DFT results

We ran PBEsol on r²SCAN+rVV10 geometries on a shorted capacitor of polar (Pca21) Hf0.5Zr0.5O2 (111) between Ru(0001) electrodes (6 cation planes thick, ordered alloy, hcp Ru strained to fit the film, abrupt single-domain model, polarization counted from cubic fluorite, with 1/2 O removed and 1/2 F added for each outermost cation at its top interface, polarized toward the top interface) (remark: not checked against measurements) and found that its n-type Schottky barrier shift at the top interface with respect to the stoichiometric case is -0.13 eV. When a shorted capacitor of polar (Pca21) Hf0.5Zr0.5O2 (001) between Mo(110) electrodes (8 cation planes thick, ordered alloy, bcc Mo strained to fit the film, single domain, polarization counted from cubic fluorite, with Si in place of all the outermost cations at its top interface, polarized away from the top interface) is calculated with RPBE on r²SCAN+rVV10 geometries (remark: not checked against measurements), the n-type Schottky barrier shift at the top interface with respect to the stoichiometric case is -0.13 eV. We ran LDA on r²SCAN+rVV10 geometries on a short-circuited W(110)/Hf0.5Zr0.5O2(001)/W(110) capacitor with a polar Pca2_1 film (8 cation planes thick, ordered alloy, bcc W strained to fit the film, abrupt single-domain model, polarization counted from cubic fluorite, with Ta in place of all the outermost cations and 1/2 O added for each outermost cation at its top interface, polarized toward the top interface) (remark: not checked against measurements) and found that its n-type Schottky barrier shift at the top interface with respect to the stoichiometric case is -0.58 eV. We ran RPBE on r²SCAN+rVV10 geometries on a shorted MIM capacitor with a wurtzite Al0.67Sc0.33N(0001) dielectric and Pt(111) electrodes (8 cation planes thick, ordered alloy with zigzag chains of the rarer cation, fcc Pt strained to fit the film, abrupt single-domain model, with Al in place of all the outermost cations at its top interface, polarized toward the top interface) (remark: not checked against measurements) and found that its n-type Schottky barrier shift at the top interface with respect to the stoichiometric case is -0.29 eV.